[r2SCAN] LaLiIn5 (P4/mmm): calculated E_gap = 0.0 eV
[PET-OMat-S (machine-learned potential)] Zr6FeCu5 (Immm): lowest ω_opt(Γ) (< 0 if imaginary) = 15.94 cm^-1
[GW (G0W0@PBE)] CsCl-type IrAl, -0.75% biaxial strain parallel to (111) (remark: doubtful): mean Fermi velocity ⟨vF⟩ = 4.148 10⁵ m/s
[WC] BaAg2SiO3Se (Cmm2) (remark: doubtful: the gap is so narrow that the bands may be inverted): me* = 0.29 m_0